DFT results

Compound	Symmetry	Method	Result
InZrSc2	P4/mmm, #123	DFT-r2SCAN	shortest Sc–Sc bond length 3.19 angstrom; closest Zr–In contact distance 3.19 angstrom
Ag2Mg6La	P4/mmm, #123	DFT-r2SCAN	unscreened intraband plasma energy 5.58 eV; lowest bare plasma energy over all polarisations 4.32 eV; lowest plasmon energy 10.51 eV; localized surface plasmon resonance quality factor −ε_1/ε_2 at 633 nm 0.92; solar absorptance of an opaque sample 22 %; visible light transmission (VLT) through a 10 nm film 22 %